Simulation summary

Task: estimate the HSE06 result for As substituting for S in a sheet of YZnPS (1 in 8).
Answer: calculated widest gap near the Fermi level 0.724 eV, calculated gap between filled and empty levels 0.711 eV, net spin moment of the cell 1 μB and largest spin moment on one atom 0.495 μB

Task: estimate the PET-OMat-S (machine-learned potential) result for a neutral vacant arsenic site (Va_As) (site 3 of 3) in Al₇P₃As₃Sb (space group Imm2) (28-atom cell, from the pure elements).
Answer: formation energy 3.6 eV

Task: estimate the PBEsol result for a (100)-oriented Ni₂HfGe₂ surface (space group P4/nmm) (3.8 Å film).
Answer: calculated band gap 0.0 eV

Q: What does PBEsol give for a neutral Pb-on-Se antisite in PbSn2S2Se (space group P21) (24-atom cell, from the pure elements) (remark: doubtful)?
A: The formation energy is 2.4 eV.

Q: What does LDA give for a neutral vacant tellurium site (Va_Te) (5-fold site) in Sc₄AsTe₄ (space group C2/m) (27-atom cell)?
A: The density of states within about 0.4 eV of the Fermi level is 0.483 states/eV per atom.

Task: estimate the rSCAN result for CoFe (space group R3̄m).
Answer: density of states within about 0.4 eV of the Fermi level 0.347 states/eV per atom, spin polarisation near the Fermi level -27.25 % and largest spin moment on one atom 3.161 μB
In the lab, CoFe (Pm-3m) shows an ordered moment of 2.9 μB (for Fe).

Q: What does AM05 give for a neutral vacant palladium site (Va_Pd) in Ti₆PdAu (space group Pm3̄) (32-atom cell, from the pure elements) (remark: doubtful: it includes the strain energy of another functional's geometry)?
A: The formation energy is 4.2 eV.

Task: estimate the HSE06 result for a neutral vacant nitrogen site (Va_N) (site 3 of 6) in ZrTi₄NbN₆ (space group P3m1) (48-atom cell, from the pure elements) (remark: doubtful: it includes the strain energy of another functional's geometry).
Answer: formation energy 2.6 eV

Task: estimate the r²SCAN result for a neutral Zr vacancy (next to 3 C and 3 N) in Zr8C4N3O (space group R-3m) (32-atom cell, from the pure elements).
Answer: formation energy 5.8 eV

Q: What does r²SCAN give for a (110)-oriented L21 Rh₂CuSn surface (8.7 Å film)?
A: The density of states within about 0.2 eV of the Fermi level is 0.681 states/eV per atom.

Task: estimate the HSE06 result for a (112̄0)-oriented LaSF surface (space group P6̄m2) (8.2 Å film).
Answer: mean distance to the nearest neighbour 2.510 Å, distance between the film's outermost nuclei 6.592 Å and shortest distance between two atoms 2.282 Å

Task: estimate the r2SCAN+rVV10 result for ZnIn₅As₅Sb (space group C2) (close pair) (remark: doubtful: the reference from which the result counts may be unsound).
Answer: interaction energy of the pair (negative for attraction) 0.010 eV